First-principles data

The (110) surface of BaPt2Sb2 [C2/m] (19.1 Å film) was studied in PBEsol, where its surface energy γ equals 0.7 J m-2.
Within r²SCAN+D3(BJ)-ATM, the (1 0 0) surface of Ba2YTaO6 [I4/m, no. 87] (film 5.9 angstroms in thickness) is found to have a surface energy γ of 1.2 J m-2.
The (100) surface of CaRhAsF [P4/nmm] (10.0 Å film) was studied in HISS (remark: doubtful: it includes the strain energy of another functional's geometry), where its surface energy γ equals 0.7 J m-2.
The (1 1 0) surface of baddeleyite (ZrO2) (film 7.3 angstroms in thickness) was studied in r2SCAN, where its surface energy γ equals 1.4 J m-2. Measurements on ZrO2 (monoclinic, P21/c) find a mean surface energy of 2.9 J/m² (surface enthalpy, hydrated surface, averaged over facets, calorimetry on nanoparticles).
The (1 1 0) surface of Ba2IrO6 [Fm-3m, no. 225] (film 11.4 angstroms in thickness) was studied in PBEsol, where its surface energy γ equals 0.4 J m-2.
The (10-10) surface of Ca2MgRh3 [P63/mmc, no. 194] (film 4.7 angstroms in thickness) was studied in PBEsol, where its surface energy γ equals 1.3 J m-2.
The (11-20) surface of In2CuAu3Sn3 [P3m1] (9.2 Å film) was studied in r²SCAN+SOC (remark: doubtful: it includes the strain energy of another functional's geometry), where its surface energy γ equals 0.6 J m-2.
Within PET-OMat-S (machine-learned potential), the (0 0 1) surface of NaIn2I3 [Immm, no. 71] (film 7.2 angstroms in thickness) is found to have a surface energy γ of 0.1 J m-2.
Within PET-OMat-S (machine-learned potential), the (0001) surface of V2Ru [P-3m1, no. 164] (film 13.3 angstroms in thickness) is found to have a surface energy γ of 2.8 J m-2.
The (3 1 1) surface of Mn3Ge [Pm-3m, no. 221] (film 5.4 angstroms in thickness) was studied in optPBE-vdW (remark: doubtful: it includes the strain energy of another functional's geometry), where its surface energy γ equals 1.9 J m-2.
Within HSE06, the (100) surface of TaPd3 [Pmmn] (6.8 Å film) (remark: doubtful: it includes the strain energy of another functional's geometry) is found to have a surface energy γ of 1.9 J m-2.
Within r2SCAN, the (1 1 0) surface of CaMgAuAl [C2/m, no. 12] (film 8.1 angstroms in thickness) is found to have a surface energy γ of 1.1 J m-2.
Within HSE06, the (1 0 0) surface of Pb2CdSeTe2 [C2/m, no. 12] (film 13.0 angstroms in thickness) is found to have a surface energy γ of 0.2 J m-2.
The (11-20) surface of Cr2InCl6 [P-31m] (12.4 Å film) was studied in r²SCAN+rVV10 (remark: doubtful: it includes the strain energy of another functional's geometry), where its surface energy γ equals 0.2 J m-2.
The (1 0 0) surface of Gd2Au2Sn [P4/mbm, no. 127] (film 3.9 angstroms in thickness) was studied in SevenNet-0 (machine-learned potential), where its surface energy γ equals 0.9 J m-2.
Within PBEsol, the (0 0 1) surface of CoPt5Ni6 [Immm, no. 71] (film 16.8 angstroms in thickness) is found to have a surface energy γ of 2.3 J m-2.
Within HISS, the (111) surface of NbMo [Fd-3m] (11.1 Å film) (remark: doubtful: it includes the strain energy of another functional's geometry) is found to have a surface energy γ of 3.2 J m-2.
Within r2SCAN, the (1 1 0) surface of MgHfIr2 [Fm-3m, no. 225] (film 8.9 angstroms in thickness) is found to have a surface energy γ of 2.3 J m-2.
Within r2SCAN, the (010) surface of FeB4 [Pnnm] (5.3 Å film) (remark: doubtful: it includes the strain energy of another functional's geometry) is found to have a surface energy γ of 3.8 J m-2.
Within r2SCAN, the (0 1 0) surface of CaAu3Sn3 [P21/m, no. 11] (film 9.4 angstroms in thickness) is found to have a surface energy γ of 0.6 J m-2.
The (1 1 0) surface of TaNbCo [Fmmm, no. 69] (film 6.4 angstroms in thickness) was studied in MACE-MPA-0 (machine-learned potential), where its surface energy γ equals 2.5 J m-2.
Within sX-LDA, the (1 0 1) surface of RaCd2P2 [I4/mmm, no. 139] (film 12.2 angstroms in thickness) (remark: doubtful: it includes the strain energy of another functional's geometry) is found to have a surface energy γ of 0.7 J m-2.
Within r2SCAN, the (1 0 0) surface of BaMnAs2O8 [C2/m, no. 12] (film 8.1 angstroms in thickness) (remark: not the ground state) is found to have a surface energy γ of 1.4 J m-2.
The (1 1 0) surface of PdAl2 [Fm-3m, no. 225] (film 14.6 angstroms in thickness) was studied in PET-OMat-S (machine-learned potential), where its surface energy γ equals 1.1 J m-2.
The (11-20) surface of LaIrAs2 [R-3m, no. 166] (film 4.1 angstroms in thickness) was studied in PBEsol, where its surface energy γ equals 1.2 J m-2.
The (10-11) surface of Mo2Al [P-3m1, no. 164] (film 4.4 angstroms in thickness) was studied in EAM (force field), where its surface energy γ equals 2.2 J m-2.
The (10-11) surface of Ag4Sn2Se5 [R-3m, no. 166] (film 3.6 angstroms in thickness) was studied in r2SCAN, where its surface energy γ equals 0.3 J m-2.
The (1 0 0) surface of Cd3SnSe4 [I-42m, no. 121] (film 15.6 angstroms in thickness) was studied in PBEsol, where its surface energy γ equals 0.6 J m-2.
Within HSE06, the (0 0 1) surface of Zr3Sn [Cmcm, no. 63] (film 7.7 angstroms in thickness) (remark: doubtful: it includes the strain energy of another functional's geometry) is found to have a surface energy γ of 1.7 J m-2.
The (0 0 1) surface of low-cristobalite BeF2 (film 5.0 angstroms in thickness) was studied in PBEsol, where its surface energy γ equals 0.8 J m-2.
Within PET-OMat-S (machine-learned potential), the (10-11) surface of CoPt2O6 [P-31m, no. 162] (film 12.0 angstroms in thickness) is found to have a surface energy γ of 0.9 J m-2.
The (101) surface of CaZn4Al2 [I4/mmm] (4.1 Å film) was studied in vdW-DF3-opt2 (remark: doubtful: it includes the strain energy of another functional's geometry), where its surface energy γ equals 1.0 J m-2.